First-principles data

[DFT-r2SCAN] titanium (Ti) (P6_3/mmc), silver on a titanium site at an I2-type (0001) stacking fault (remark: this method probably overstates the magnetism): nearest-neighbor distance of Ag on the site nearest the fault plane = 2.928 Å, shortest interatomic distance to Ag at a site far from the fault = 2.887 Å, relaxation volume Ω_rel in the bulk-like region distant from the fault = -0.7 Å^3